At the HSE06@PBE level, a two-dimensional structure of tungsten telluride (WTe$_2$) shows a conduction band minimum below the vacuum level of 3.29 eV.
According to HSE06 hybrid DFT, a sheet of Sn2N2ClBr (remark: doubtful) has a conduction band minimum below the vacuum level of 6.03 eV.
According to r2SCAN meta-GGA, a sheet of W2S3Se (remark: doubtful) has a conduction band minimum below the vacuum level of 3.53 eV.
At the GGA-PBE level, a sheet of WCSe (+3% biaxial strain in its plane) shows a conduction band minimum below the vacuum level of 4.14 eV.
According to vdW-DF-cx, a two-dimensional structure of ordered W$_{0.5}$Mo$_{0.5}$STe (+2% in-plane biaxial strain) has a conduction band minimum below the vacuum level of 4.21 eV.
At the GGA-PBEsol level, a two-dimensional structure of Bi$_2$ScSbSe$_2$Te$_4$ shows a conduction band minimum below the vacuum level of 4.37 eV.
At the revPBE level, a sheet of WRe2S6 shows a conduction band minimum below the vacuum level of 4.16 eV.
At the HSE06@PBE level, a two-dimensional structure of tungsten sulfide (WS$_2$) shows a conduction band minimum below the vacuum level of 3.38 eV.
According to GGA-PBEsol, a two-dimensional structure of SnPtSe$_2$S$_2$ (+4.5% in-plane biaxial strain) has a conduction band minimum below the vacuum level of 4.80 eV.
At the GGA-PBE level, a two-dimensional structure of cobalt iridium chloride (CoIrCl$_6$) (+0.75% in-plane biaxial strain) shows a conduction band minimum below the vacuum level of 5.37 eV.
At the PBE0@PBE level, a two-dimensional structure of BiSb$_3$S$_6$ (remark: doubtful) shows a conduction band minimum below the vacuum level of 4.64 eV.
According to DFT-LDA, a two-dimensional structure of GeBi$_2$Se$_2$Te$_2$ (remark: doubtful) has a conduction band minimum below the vacuum level of 5.55 eV.
At the RPBE level, a sheet of HgGeTe2 (remark: doubtful) shows a conduction band minimum below the vacuum level of 4.84 eV.
At the revPBE level, a sheet of In5GaTe2Se4 (remark: doubtful) shows a conduction band minimum below the vacuum level of 3.99 eV.
At the rSCAN level, a sheet of ZrSSe (+3% biaxial strain in its plane) (remark: doubtful) shows a conduction band minimum below the vacuum level of 4.98 eV.
According to HSE06@PBE, a two-dimensional structure of BiSb$_5$Te$_9$ (uniaxially strained in-plane by +2%, normal to a shortest lattice vector, remaining dimensions unchanged) has a conduction band minimum below the vacuum level of 4.38 eV.
At the GGA-PBEsol level, a two-dimensional structure of In$_2$Ga$_4$Se$_3$S$_3$ (uniaxial strain of +1.5% parallel to the shortest primitive vector) (remark: doubtful) shows a conduction band minimum below the vacuum level of 4.16 eV.
At the HSE06@PBE level, a two-dimensional structure of ordered Cd$_{0.5}$Zn$_{0.5}$Cl$_2$ (+2% in-plane biaxial strain) shows a conduction band minimum below the vacuum level of 3.73 eV.
According to DFT-LDA, a two-dimensional structure of ordered MoS$_{1.5}$Se$_{0.5}$ (remark: doubtful) has a conduction band minimum below the vacuum level of 4.62 eV.
At the revPBE level, a two-dimensional structure of Mg$_2$SiSe$_6$S (remark: doubtful) shows a conduction band minimum below the vacuum level of 4.51 eV.
According to GGA-PBE, a two-dimensional structure of gallium selenide (GaSe) has a conduction band minimum below the vacuum level of 4.01 eV.
At the DFT-LDA level, a sheet of Ge2MoCrTe6 shows a conduction band minimum below the vacuum level of 5.14 eV.
According to r2SCAN meta-GGA, a two-dimensional structure of tin oxide (SnO) has a conduction band minimum below the vacuum level of 2.81 eV.
According to DFT-LDA, a two-dimensional structure of molybdenum selenide (MoSe$_2$) (uniaxially strained in-plane by +1.2%, normal to a shortest lattice vector) has a conduction band minimum below the vacuum level of 3.84 eV.
At the RPBE level, a sheet of SnSeS (+3% biaxial strain in its plane) shows a conduction band minimum below the vacuum level of 5.37 eV.
At the GGA-PBE level, a two-dimensional structure of SnZnSSe (remark: doubtful: it relaxed to a cell whose proportions differ from the given one's by over 8%) shows a conduction band minimum below the vacuum level of 4.56 eV.
At the DFT-LDA level, a sheet of Bi2Se3 shows a conduction band minimum below the vacuum level of 5.34 eV.
At the r2SCAN meta-GGA level, a sheet of AlPN2 (-0.8% biaxial strain in its plane) shows a conduction band minimum below the vacuum level of 4.14 eV.
At the r2SCAN meta-GGA level, a two-dimensional structure of zirconium selenide (ZrSe$_2$) shows a conduction band minimum below the vacuum level of 5.12 eV.
According to GGA-PBEsol, a two-dimensional structure of ordered GaTe$_{0.25}$S$_{0.25}$Se$_{0.5}$ (remark: doubtful) has a conduction band minimum below the vacuum level of 4.10 eV.
At the HSE06@PBE level, a two-dimensional structure of tungsten molybdenum sulfide (WMo$_2$S$_6$) shows a conduction band minimum below the vacuum level of 3.78 eV.
According to HSE03, a sheet of SnSe2 has a conduction band minimum below the vacuum level of 5.14 eV.